With r²SCAN+rVV10, we obtain for ScAlBr6 [C2] an E_f of -1.59 eV/atom.
With Boltzmann equation in r²SCAN+rVV10, we obtain for MoSCl [F-43m] (temperature: 300) an average lattice thermal conductivity at 300 K (r2SCAN+rVV10) of 8 W/(m K), a lowest directional κL at 300 K (r2SCAN, phonon BTE) of 7.98 W/(m K), a κL anisotropy (max/min) at 300 K from the r²SCAN phonon BTE of 1.00, a r2SCAN BTE mode-averaged phonon linewidth normalized by frequency at 300 K of 0.51 % and a relative coherence contribution to the lattice thermal conductivity at 300 K (BTE, r2SCAN) of 1.33 %.
Calculations on Ba2SnSbN [R3m] with HSE06 with spin-orbit coupling yield a HSE06 spin-splitting energy ΔE at the CBM of 8 meV, a bandgap calculated using HSE06 with SOC of 1.15 eV, a VBM spin splitting (HSE06) of 0.000 meV, a VBM k-linear spin-splitting strength (HSE06+SOC) of 0.00 eV Å, a difference between the minimum direct gap and the fundamental gap (HSE06+SOC) of 0.39 eV and a valley splitting at the valence band maximum (HSE06) of 0.000 meV.
Calculations on strontium gallate [Pnma] with r2SCAN yield an E_f of -2.35 eV/atom.
With r2SCAN, we obtain for CuCdBeGaTe4 [I-4] an E_f of -0.41 eV/atom.
With r²SCAN+rVV10, we obtain for CaCu2Sn2Te4 [I-4m2] an E_f of -0.53 eV/atom.
Calculations on Hf4C3Cl2 [P-3m1] with r²SCAN+D4 yield an elastic shear modulus of 44 GPa and an E of 110 GPa.
Calculations on CPN3 [I212121] with HSE06 yield a high-frequency dielectric constant of 2.66, a frequency of the lowest-lying optic mode at the zone centre of 62 1/cm and an ω_max(Γ) with LO–TO splitting of 2411 1/cm.